First-principles data

| Formula | Symmetry | Method | Formation energy [eV per atom] |
|---|---|---|---|
| orthorhombic W5Cr | Cmmm | r2SCAN | 0.09 |
| monoclinic Ba2Sr3Ge4 | P2_1/c | r2SCAN | -0.68 |
| monoclinic SrPtSn | C2/m | r2SCAN | -0.89 |
| tetragonal YTaFe | P4/nmm | r2SCAN | 0.12 |
| BaSrS2 | R3m | r²SCAN+rVV10 | -2.38 |
| AgAs15 | P-1 | r²SCAN+rVV10 | 0.02 |
| monoclinic Ba2Cd(HPO4)2(H2PO4)2 | P2_1/c | r2SCAN | -2.18 |
| Sr5Sn3 | I4/mcm | r2SCAN | -0.76 |
| rhombohedral TlSO3Cl | R-3m | r2SCAN | -1.21 |
| orthorhombic TiVFe | Amm2 | r2SCAN | -0.12 |
| triclinic Na2TlTiCl6 | P1 | r²SCAN+U+rVV10 | -1.80 |
| monoclinic C4H5ErN2O7S | P2_1/c | r²SCAN+rVV10 | -1.21 |
| orthorhombic V5CP2 | Pbam | r2SCAN | -0.82 |
| tetragonal La4Zn | I4/mmm | r2SCAN | -0.16 |
| Zr2MnPd9 | P4/mmm | r2SCAN | -0.70 |
| LiS2 | P21/c | r2SCAN | -0.72 |
| Ac2TiN3H | Immm | r2SCAN | -1.37 |
| hexagonal Ba3GdRe2O9 | P6_3/mmc | r2SCAN | -2.69 |
| tetragonal Fe2MnAl | P4mm | r2SCAN | -0.14 |
| orthorhombic Mg3RhBi | Pmma | r2SCAN | -0.28 |
| TaNb(PO4)3 | R3c | r2SCAN | -2.64 |
| cubic MoSAt | F-43m | r²SCAN+rVV10 | -0.61 |
| rhombohedral Ge3Ir2Te3 | R-3 | r2SCAN | -0.40 |
| tetragonal La2ZrIr3Ge4 | P-4m2 | r2SCAN | -0.85 |